Calculated properties

DFT (LDA) predicts that wurtzite GaN with Mg on 8.33% of the cation sites and Si on 8.33% of the cation sites ((0001) film at 0% biaxial strain, one quasi-random Ga40Mg4Si4N48 cell) (remark: not checked against measurements) has a thickness coupling coefficient kt² of 1.9 %.
r²SCAN+rVV10 predicts that one triplet O2 molecule in a-SiOCN (11 at.% H, Si40O40N18C10H14 supercell) (at one cell's bottleneck, in a ring of 10 Si, 4 C and 6 O atoms, centred 1.34 Å from the nearest atom of the undisturbed glass, closest contact O to H 2.14 Å) (remark: the glass is a bond-switching model; the search can miss sites where the gas takes an electron or reacts; the barrier is only a lower bound for its path) has a jump length across the barrier of 2.6 Å, a maximum net displacement of a glass atom in the jump over the barrier of 1.1 Å, a ΔE‡ for that one hop from the shallower to the deeper site (coarser settings) of 0.00 eV and a single-hop migration barrier from the deeper site (coarser settings) of 0.60 eV.
PBEsol on HSE06 geometries gives the Mg–vacancy complex (Mg(Si)–V(C)) in 4H-silicon carbide (4H polytype, charge -1, spin 1/2, on the hexagonal site of C and the quasi-cubic site of Si, about Cs symmetry, nucleus: Si with 4 C at 1.88 to 1.89 Å, 6.26 Å from the atom with the most spin, mean of 2 alike) a Voronoi atomic spin population ρ of 0.011 electrons.
PBE0-D3(BJ) gives gaseous TiF4(OH2) a shortest centre–ligand Ti–F bond length of 1.747 Å, a max. Ti-F bond length (central atom to ligand) of 1.768 Å, an interatomic distance between the central titanium atom and the oxygen atom of the ligand of 2.295 Å, an IAO partial charge of the central Ti atom of 1.77 e and a central-atom Ti charge from Bader charge analysis of 2.50 e.
rev-vdW-DF2 predicts that the CHCHCHCCH* → CHCHCCH* + CH* step on the Ni/Si-terminated NiSi(010) slab (bulk axes ordered b < a < c) (remark: this method missed its lab check) has an ETS − EIS, with the adsorbed reactant as initial state of 1.39 eV.
HSE06 on r²SCAN+rVV10 geometries predicts that an M-phase (P21/c) ZrO2 (001) film with 6 layers of metal ions and vacuum on both sides (at -3% biaxial strain, bare) (remark: not checked against measurements; the k-mesh can miss a band edge) has an average ionization potential of the two surfaces of 8.39 eV, an EA (average of both surfaces) of 3.17 eV and a calculated Eg (counting any surface states) of 5.21 eV.
HSE06 ΔSCF on r²SCAN geometries predicts that the O atom (of those within 4 Å) whose 1s level changes most at interstitial H (charge -1) in amorphous indium gallium oxide with an atomic In:Ga ratio of 1:5 (remark: not checked against measurements; a learned potential made the glass; without the cell's charged background, about 0.2 eV higher per unit of positive charge; some sites include a lasting rearrangement of the glass; most sites probably have a lower form) has a mean O 1s core-level binding-energy shift over 8 sites (relative to the O mean in the defect-free film) of -0.51 eV, an O 1s chemical shift with respect to the average O 1s binding energy in the defect-free film, lowest of 8 sites of -1.23 eV, a shift in O 1s core-electron binding energy (ΔCEBE) from the O average of the film without defects, maximum of 8 sites of -0.11 eV, an average O 1s binding energy shift of the 4 O atoms coordinated by 3 Ga, with respect to the O average in the defect-free film of -0.41 eV and a ΔEB(O 1s) averaged over the 3 sites with a first coordination shell of 1 In and 2 Ga, measured from the mean O value in the film without defects of -0.67 eV.
DFT-PBEsol predicts that wurtzite GaN with Zn on 25% of the cation sites and Nb on 12.5% of the cation sites (stress-free, one quasi-random Ga30Zn12Nb6N48 cell) (remark: not checked against measurements) has a thickness coupling coefficient kt² of 3.0 %.
optB88-vdW//rev-vdW-DF2 gives the reaction Pt(MeCp)(CH3)3* + O* → Pt(MeCp)(CH2)(CH3)2* + OH* on Pt(111) (remark: this method puts whole depositions too far uphill) a ΔEr (each adsorbed species calculated separately) of -1.41 eV.
ωB97M-V/SMD//B3LYP-D4 with 12 explicit outer waters and a learned potential's vibrations gives the aqueous conversion of [Ca(H2PO4)(H2O)7]⁺ (square antiprismatic, singlet, ligand bound by 1 phosphoryl O, protonated at phosphoryl O ×2) to [Ca(H2PO4)(H2O)6]⁺ (capped trigonal prismatic, singlet, ligand bound by 1 phosphoryl O, protonated at phosphoryl O ×2) (balanced by liquid water; ligand, in any protonation state: phosphate) (remark: not checked against measurements; unsure by about 10 kJ/mol) a ΔG° at 25 °C of 9.0 kJ/mol.
r²SCAN+rVV10 predicts that one Sb atom on free-standing monolayer 1H-WSe2 with two neighbouring Se vacancies in the upper face (where it lands from below) (remark: this method missed its lab check) has a height relative to the layer mid-plane (negative below) of -4.86 Å.
PW6B95-D3(BJ)//ωB97X-D3(BJ) predicts that the gas-phase ligand exchange Si(CH3)3(N(CH3)2) + SiH3N(CH3)2 → Si(CH3)2(N(CH3)2)2 + SiH3CH3 (remark: not checked against measurements) has a H(products) − H(reactants) at 298 K of -20.1 kJ/mol.
DFT-r2SCAN gives Mg-doped GaN (P63mc, 2.78% of Ga sites substituted, 1.2×10²¹ cm⁻³) (periodic array of neutral dopants, at the undoped r2SCAN lattice) (remark: the same calculation in HSE06 missed its lab check) a Δm*_opt/m*_opt due to SOC (undoped host, rigid bands, same p) of 0.0 %.
TASK on r²SCAN+rVV10 geometries predicts that WS2 (2H polytype, P63/mmc) containing 7.7×10²⁰ N atoms per cm³ on 2.08% of its S lattice sites (bulk layered crystal, periodic array of neutral dopants, at the undoped r2SCAN+rVV10 lattice, no spin-orbit coupling) (remark: not checked against measurements) has a host-core-aligned shift of the valence band maximum (VBM) with doping of 0.186 eV, a VBM spectral weight of 82 %, a N contribution to the valence band maximum of 5.1 %, an energy shift of the bottom of the conduction band on doping, with the cores of the host atoms lined up of 0.062 eV, an unfolded weight at the conduction band edge Ec of 94 % and a proportion of the CBM wavefunction residing on N of 0.3 %.
DD-r²SCAN gives a vacancy of O in cubic Y2O3 in Ia-3 (net spin 0 μB at charge +2 and 1 μB at charge +1) (remark: from an extrapolated curve; such barriers missed their lab check, and real ones can be far lower) a ΔEb for electron capture, q = +2 (classical, from potential energy curves along the configuration coordinate) of 1.12 eV.
B2GP-PLYP-D3(BJ)//ωB97X-D3(BJ) gives the gas-phase electron-impact dissociative ionization e + W(C6H6)(CO)3 → W(C6H6)(CO)2⁺ + CO + 2e (remark: not checked against measurements) a thermochemical reaction threshold ΔE(0 K) of 9.72 eV.